DFT results

Cs2MgGeBr6 [Fm-3m] was studied in HSE, where its computed E_gap equals 3.12 eV.
Within r²SCAN, lithium ytterbium sulfide (LiYbS2) [R-3m] is found to have a bulk modulus B of 51 GPa.
Within r²SCAN, Sr2IrPtGa4 [Amm2] is found to have a N(EF) including spin-orbit coupling of 0.43 per eV per atom.
Within r²SCAN, Y2AgAl3 [Cm] is found to have an elastic constant C44 of 58.8 GPa, an elastic constant C55 of 42.1 GPa, an elastic constant C66 of 62.7 GPa, an elastic constant C15 of 1.6 GPa, an elastic constant C25 of 5.4 GPa and an elastic constant C35 of 8.0 GPa.
Within r²SCAN, RbLiTlF5 [C2/c] is found to have a size of the Li NMR quadrupolar coupling CQ of 0.026 MHz, a maximum lithium nuclear quadrupole resonance (NQR) frequency of 0.013 MHz, a main component Vzz of the EFG tensor at Tl of 10.2 ×10²¹ V/m² and a Tl-site field-gradient asymmetry parameter of 0.75.
Within r²SCAN, MoCo2Ru [P4/mmm] is found to have a worst-axis resistivity scaling figure of merit ρ0 × λ of 8.51 ×10⁻¹⁶ Ω m².
Within r²SCAN, Cs4RbAu2H [C2/m] is found to have a g(EF) of 0.56 per eV per atom.
Ba4RhRe2O12 [R3m] was studied in r²SCAN, where its volume per atom equals 14.3 Å3/atom.